As4 Pa1 Rh6 (space group P-6m2) was studied in isotropic Eliashberg theory in PBEsol, where its isotropic Eliashberg Tc equals 1.8 K.